Computed values

Q: What does rVV10 give for Zr₃Se₂ (space group I4/mmm, no. 139)?
A: The average volume per atom is 22.5 Å³ per atom.